Calculated properties

When Tl2Fe2HfMo6O24 (P-1) is calculated with r2SCAN+U, the net magnetization is 0.00 μB/atom.
We ran DFT (r2SCAN) on the (100) tetragonal Cu6TaO8 surface (#97) and found that its workfunction is 5.14 eV.
We ran hybrid DFT (HSE06) on Pb2O(CO3) (P212121) and found that its calculated electronic band gap is 4.47 eV.
When the (001) surface of Cs2Cd3Te4 (Ibam) is calculated with r2SCAN+rVV10, the specific surface energy is 0.29 J m⁻².